Computed values

β-gallium oxide [C2/m], As-on-O substitution, charge 0, spin 1/2, on the O site with 3 Ga at a mean 1.91 Å, about Cs symmetry, nucleus: Ga with 3 O at 1.83 to 1.84 Å and 1 As at 2.26 Å, 2.26 Å from the atom with the most spin / PBEsol on HSE06 geometries (remark: this charge is never the stable one; the isotropic part lacks core polarization) / isotropic ⁶⁹Ga hyperfine coupling a -48.1 MHz / axial ⁶⁹Ga hyperfine coupling b (A∥ = a + 2b) 3.29 MHz
titanium nitride (TiN) [Fm3̄m], unsupported Ø 0.63 nm nanowire with [111] axial orientation, made, 24 atoms per repeat, as Ti12N12, 300 K, current along the wire / PBEsol on rescaled r²SCAN geometries (remark: not checked against measurements) / ballistic conductance 2.64 G₀ / ballistic conductance per cross-sectional area 0.667 ×10¹⁵ S/m² / ratio to the bulk's ballistic conductance per area 0.501 / ratio to the bulk's conductivity (at the same constant relaxation time) 0.193 / share of the ballistic conductance in the majority spin channel 62 %
AsNiTa [Pnma], r2SCAN structure, axes b < a < c / DFT (r2SCAN) / mean Fermi velocity 5.04 ×10⁵ m/s
gas-phase reaction CrO2Cl2 + H2O → CrO2Cl(OH) + HCl / r²SCAN-D4//PBE0-D3(BJ) (remark: not checked against measurements) / reaction enthalpy at 298 K 14.5 kJ/mol
β-silicon nitride, Mg-on-Si substitution, charge -1, spin 1/2, about Cs symmetry, nucleus: Si with 4 N at 1.73 to 1.74 Å, 3.34 Å from the atom with the most spin, mean of 4 alike / DD-PBE0 on HSE06 geometries (remark: the isotropic part lacks core polarization) / isotropic ²⁹Si hyperfine coupling a 3.26 MHz / axial ²⁹Si hyperfine coupling b (A∥ = a + 2b) -0.54 MHz
isolated W adatom on Rh(111), unreacted with the surface / RPBE (remark: the same calculation in r2SCAN+rVV10 missed its lab check) / binding energy against the free atom (positive if bound) 5.91 eV
amorphous InGaZnO4, O atom (bonded to 1 In, 1 Ga and 1 Zn; 2.84 Å from the defect) at an O vacancy holding one H (charge +1; as H on metal; the missing O was bonded to 2 In, 1 Ga and 1 Zn; nearest metals In at 2.0 Å, Zn at 2.1 Å, Ga at 2.2 Å, In at 2.8 Å and Zn at 3.2 Å) / DFT (r2SCAN) (remark: not checked against measurements; a learned potential made the glass; without the cell's charged background, about 0.2 eV higher per unit of positive charge; with the core hole its sign may differ) / initial-state O 1s binding-energy shift (relative to its element's mean in the defect-free film) -0.17 eV / initial-state O 1s binding-energy shift (relative to the same atom without the defect) 0.08 eV
one Pd atom on free-standing graphene with a trivacancy / r²SCAN+rVV10 (remark: this method missed its lab check) / binding energy (at its deepest site, against the free atom, positive if bound) 6.12 eV / energy relative to bulk Pd (at its deepest site) -1.69 eV / energy relative to an adatom on the pristine sheet (at its deepest site) -4.61 eV
O_i at the Al₃Sc(111)/Ti(0001) CSL interface, one solute atom per 0.87 nm², matched at 1:4 surface cells, rotated by 0°, Ti strained by -1.6% and -1.6% / DFT (r2SCAN) (remark: not checked against measurements; an idealized interface, with no sites tried inside the Ti; the conductor would break within itself first) / free-surface segregation energy from an interstitial site in bulk Al3Sc (negative if bound) (solute on the Ti fracture surface) -2.90 eV
β-nickel monoaluminide, Mg-on-Ni substitution / DFT-PBEsol (remark: not checked against measurements) / change in formation energy at a hydrostatic volume change of -1.5% 151 meV / change in formation energy at a hydrostatic volume change of +1.5% -149 meV / change in formation energy at -2% biaxial strain in the (001) plane 135 meV / change in formation energy at +2% biaxial strain in the (001) plane -145 meV / change in formation energy at -1% strain under uniaxial stress along [100] 20 meV / change in formation energy at +1% strain under uniaxial stress along [100] -22 meV
Si_Co substitutional defect at the coincidence-site interface of B20-type CoSi(001) and N-terminated TiN(111), substituting on the most compressed Co site, one antisite atom per 1.15 nm², matched at 6:15 surface cells, rotated by 0°, TiN strained by 1.5% and -2.4% / DFT (r2SCAN) (remark: not checked against measurements; an idealized interface, with no sites tried inside the TiN; may not be fully relaxed; the host has moments that may be an artifact; the interface was relaxed in a higher electronic state; the antisite atom relaxes over 1 Å off that site) / segregation energy from a substitutional site in bulk CoSi (negative if bound) -2.15 eV
the gas-phase ion-pair formation e⁻ + AuI → Au⁺ + I⁻ + e⁻ / CCSD(T)//ωB97X-D3(BJ) (remark: not checked against measurements; includes a large, rough spin-orbit shift) / thermochemical threshold energy at 0 K 8.53 eV
CCHCHCC adsorbed on the Ru (0001) facet / optB88-vdW//rev-vdW-DF2 (remark: the same calculation in rev-vdW-DF2 missed its lab check) / formation energy (against CH4(g) and H2(g)) 5.27 eV
hydroxyl-terminated monoclinic HfO₂(1̄11) with 2.3 terminal and 2.3 bridged OH per nm², band of the antisymmetric C-H stretch of CH3 bonded to C (2 modes per cell) at the reacting site after the step O-H* + ZnEt2 → O-ZnEt* + C2H6, 1.3 nm² cell / rev-vdW-DF2 (remark: such values missed their lab check in r2SCAN+rVV10; the product may have lower forms) / harmonic wavenumber (intensity-weighted mean) 2959 cm-1
(101) face of alpha-cristobalite SiO₂ carrying 4.9 hydroxyls per square nanometre as single silanols, N atom (in C6H17N2OZr; bonded to 2 C and Zr; one of 2 alike) of the adsorbed product of the step O-Zr(NEtMe)3* + H2O → O-Zr(NEtMe)2(OH)* + HNEtMe (earlier: Zr(NEtMe)4 binds at O-H and loses NEtMe as HNEtMe), coverage 0.61 per nm² / HSE06 ΔSCF on r²SCAN+rVV10 geometries (remark: not checked against measurements; the product may have lower forms) / core-level N 1s binding-energy shift (relative to N bonded to 2 C and Zr in gaseous Zr(NEtMe)4) 0.08 eV
substitutional S at the Ru site of the Σ5 (310)[001] symmetric tilt grain boundary in CsCl-type RuAl, one solute atom per 0.84 nm² / RPBE (remark: not checked against measurements) / segregation energy from a substitutional site in bulk RuAl (negative if bound) (most stable site) -2.29 eV